First-principles data

Calculations on WAg [Pm-3m] with MACE-MPA-0 (machine-learned potential) (remark: without LO-TO splitting) yield a highest Γ-point phonon frequency of 150 1/cm.